Computed values

Task: estimate the r2SCAN result for an In atom (bonded to 6 O at 2.08 to 2.49 Å) in reduced-density amorphous InGaZnO4 (ρ = 5.53 g cm⁻³) (no defects, quench #1) (remark: such values missed their lab check, which had only other elements; a learned potential made the glass; the sign means little, as η is near 1).
Answer: quadrupole coupling C_Q of ¹¹⁵In -139 MHz and field-gradient asymmetry η 1